DFT results

bare, unpassivated (-111) surface of the monoclinic polymorph of HfO2, surface O atom (bonded to 3 Hf, and to Si of the adsorbate; 0.5 Å below the adsorbate-free surface's top heavy atom) beside intact adsorbed Si(OEt)4, 0.76 nm⁻² coverage by r²SCAN on r²SCAN+rVV10 geometries → Bader charge of O (ground state) -1.47 e, Bader charge of O (with the core hole, counting its charge) -0.88 e